r²SCAN+rVV10 gives a neutral aluminum vacancy defect in YAl intermetallic (No. 63) a change of the net moment by a vacancy of 0.27 μB. r²SCAN+U gives a neutral oxygen vacancy defect in barium nickel tantalum oxide Ba3NiTa2O9 (No. 164) a change of the net moment by a vacancy of 0.00 μB. r²SCANh predicts that a neutral gallium vacancy defect in yttrium gallium selenide Y6GaSe5 (No. 12) has a change of the net moment by a vacancy of 0.00 μB. DFT-r2SCAN gives a neutral Pd vacancy in SrPdSi (P213) a change of the net moment by a vacancy of 0.00 μB. DFT-r2SCAN gives a neutral oxygen vacancy defect in sodium vanadium oxide Na3VO4 (No. 31) a change of the net moment by a vacancy of 0.00 μB. r²SCAN+U predicts that a neutral nickel vacancy defect in nickel titanium oxide Ni2TiO4 (No. 227) has a change of the net moment by a vacancy of -4 μB. r²SCAN+rVV10 predicts that a neutral oxygen vacancy defect in strontium bismuth oxide SrBi2O4 (No. 12) has a change of the net moment by a vacancy of 0.00 μB. DFT-HSE06 gives a neutral O vacancy in PbTi2O6 (Pbcn) a change of the net moment by a vacancy of 0.00 μB.